{"compound": "Sc2InGaO6", "space_group": "R3", "system": "R3 order with 12% unlike pairs", "method": "MACE-MPA-0 (machine-learned potential)", "energy relative to the R3 order with 100% unlike pairs [meV/atom]": -7.078}
{"compound": "lithium tantalum niobium oxide Li2TaNbO6", "space_group": "R3, #146", "system": "R3 configuration, 23% heteroatomic pairs", "method": "GGA-PBEsol", "energy relative to the R3 order with 100% unlike pairs [meV/atom]": 165.2}
{"compound": "yttrium lutetium scandium oxide Y2LuScO6", "space_group": "R3, #146", "system": "R3 configuration, 54% heteroatomic pairs", "method": "GGA-PBE", "energy relative to the R3 order with 100% unlike pairs [meV/atom]": 4.961}